Calculated properties

Crystal & Space group & Case & Method & Remark & Result \\
\hline
Cd4Zn2Se5Te & No. 156 & point defect Br_Se (site 2 of 5), 1 in 15 & r2SCAN+rVV10 & - & calculated HOMO-LUMO gap 0.000 eV \\
Nb3S5 & No. 1 & point defect Zr_Nb (site 3 of 6), 1 in 12 & HSE06 & - & calculated HOMO-LUMO gap 0.000 eV \\
α-MoO3 & - & point defect Ge_Mo, 12.5% Ge & optB88-vdW & - & calculated HOMO-LUMO gap 0.000 eV \\
Ga3NAs2 & No. 25 & - & MS-B86bl & - & calculated HOMO-LUMO gap 0.000 eV \\
Ta3Nb5P8 & P1 & neutral P vacancy (site 5 of 5), 32-atom cell & HSE06 & - & calculated HOMO-LUMO gap 0.000 eV \\
In3P2Sb & No. 8 & point defect Cd_In (site 6 of 6), 1 in 18 & HSE06 & - & calculated HOMO-LUMO gap 0.000 eV \\
Ge2Sb4SeTe7 & No. 6 & neutral point defect Se_Sb (site 1 of 4), 28-atom cell & rVV10 & - & calculated HOMO-LUMO gap 0.000 eV \\
K2H2VOF5 & No. 15 & - & HSE06 & - & calculated HOMO-LUMO gap 3.588 eV; largest local magnetic moment (spin contribution) 1.634 μ_B \\
ScCuHfS4 & No. 74 & - & rVV10 & - & calculated HOMO-LUMO gap 0.026 eV \\
CuIn3P2S2 & No. 115 & point defect Pb_In (next to 2 P and 2 S), 1 in 12 & N12 & - & calculated HOMO-LUMO gap 0.000 eV \\
Ag2CdZn3Ga2S8 & No. 1 & point defect Ti_Ga (site 2 of 2), 1 in 4 & PBEsol & - & calculated HOMO-LUMO gap 0.000 eV \\
SrReF6 & R-3 & Nb substituting for Re, 1 in 4 & HSE06 & - & calculated HOMO-LUMO gap 2.079 eV; total spin magnetic moment of the cell 10 μ_B; largest local magnetic moment (spin contribution) 2.690 μ_B \\
Cd2GeAs4 & No. 62 & point defect Tl_Ge, 1 in 4 & HSE06 & doubtful & calculated HOMO-LUMO gap 0.000 eV \\
Si3Ge2Sn & No. 119 & neutral point defect Va_Sn, 30-atom cell & PBEsol & - & calculated HOMO-LUMO gap 0.000 eV \\
InGa5PSb5 & P3m1 & - & HISS & doubtful: the cell isn't fully relaxed & calculated HOMO-LUMO gap 0.149 eV \\
Ga5Al3N4P4 & No. 6 & - & SCAN+rVV10 & - & calculated HOMO-LUMO gap 0.000 eV \\
CsAg3F6 & No. 1 & point defect Hg_Ag (site 1 of 3), 1 in 9 & HSE12s & - & calculated HOMO-LUMO gap 2.782 eV; total spin magnetic moment of the cell 1 μ_B; largest local magnetic moment (spin contribution) 0.660 μ_B \\
In2Ga4PAs5 & P3m1 & Pb substituting for In (next to 1 As and 3 P), 1 in 8 & DSH & - & calculated HOMO-LUMO gap 0.000 eV \\
MgVO3 & No. 63 & point defect As_O (4-fold site), 1 in 18 & PBEsol & - & calculated HOMO-LUMO gap 0.207 eV \\
Pb4S2SeTe & Pmm2 & Bi substituting for Te, 1 in 4 & WC & - & calculated HOMO-LUMO gap 0.000 eV \\
Hg2Zn3Se2Te3 & Cm & neutral Hg-on-Zn antisite (site 3 of 3), 30-atom cell & r2SCAN+D3(BJ) & - & calculated HOMO-LUMO gap 0.200 eV \\
Cd5HgSe6 & Cm & I substituting for Se (site 4 of 6), 1 in 18 & LDA & - & calculated HOMO-LUMO gap 0.000 eV \\
LiBH4 & Ama2 & neutral Cu interstitial, 48-atom cell & DD-PBE0 & - & calculated HOMO-LUMO gap 2.451 eV; largest local magnetic moment (spin contribution) 0.033 μ_B \\
In6GaPAs6 & No. 44 & neutral point defect Va_As (site 1 of 6), 28-atom cell & r2SCAN+SOC & - & calculated HOMO-LUMO gap 0.000 eV \\
Ga3AlNAs3 & No. 25 & - & PBEsol & - & calculated HOMO-LUMO gap 0.000 eV \\
SiO2 & No. 12 & point defect N_O (site 2 of 8), 1 in 24 & GW (G0W0@r2SCAN) & - & calculated HOMO-LUMO gap 4.825 eV \\
SrMnF6 & No. 166 & point defect O_F, 1 in 24 & SOGGA & - & calculated HOMO-LUMO gap 0.483 eV \\
In3Al3PSb5 & P3m1 & neutral In-on-Sb antisite (site 2 of 5), 36-atom cell & r2SCAN & - & calculated HOMO-LUMO gap 0.000 eV \\
MoCoGa & F-43m & V substituting for Mo, 1 in 8 & BLYP & - & calculated HOMO-LUMO gap 0.000 eV \\
Hg4S3Se & No. 156 & point defect Sb_Se (site 2 of 2), 1 in 6 & HSE06 & - & calculated HOMO-LUMO gap 0.000 eV \\
C & No. 191 & point defect B_C, 1 in 36 & MS-PBEl & - & calculated HOMO-LUMO gap 0.000 eV \\
RaAg2SnS4 & No. 23 & neutral point defect Sn_S, 32-atom cell & r2SCANh & - & calculated HOMO-LUMO gap 0.581 eV \\